Calculated properties

According to DFT (PBEsol), ZrPtO₄ (space group I4₁md) has a stiffness matrix element C13 of 203.2 GPa, a stiffness matrix element C33 of 365.0 GPa, a stiffness matrix element C44 of 82.03 GPa, a Poisson's ratio (Voigt–Reuss–Hill average) of 0.353, a longitudinal wave velocity of the polycrystalline aggregate of 6.317 km/s and an aggregate shear-wave velocity VS of 3.012 km/s.

According to PET-OMAD-S (machine-learned potential), Ta3MoAl2C2 (space group P3m1) has an isotropic shear modulus μ (Hill approximation) of 118.4 GPa, an aggregate Young's modulus Y (VRH) of 293.0 GPa, a stiffness matrix element C11 of 321.6 GPa, a stiffness matrix element C12 of 94.97 GPa, a stiffness matrix element C13 of 129.3 GPa and a stiffness matrix element C33 of 325.1 GPa.

At the r2SCAN+D3(BJ) level, CuSeO3 (space group P-1) (at 8 GPa) (remark: not the ground state) shows a crystallographic density Dx of 5.777 g/cc, a nearest-neighbor distance averaged over all atoms of 1.758 Å, a min. O–1NN distance of 1.666 Å and a relative volume variation of -20.40 %.

At the DFT (PBEsol) level, InB₂N₃ (space group P3m1) shows an isotropic shear modulus μ (Hill approximation) of 112.8 GPa, an aggregate Young's modulus Y (VRH) of 290.8 GPa, a stiffness matrix element C11 of 334.6 GPa, a stiffness matrix element C12 of 148.0 GPa, a stiffness matrix element C13 of 128.4 GPa and a stiffness matrix element C33 of 673.3 GPa.